Calculated properties

When neutral antisite Te on the Ge sublattice (Te_Ge) in a sheet of GeSb2Te4 (periodic cell with 28 atoms) is calculated with GGA-PBEsol (remark: doubtful), the electron affinity is 4.18 eV.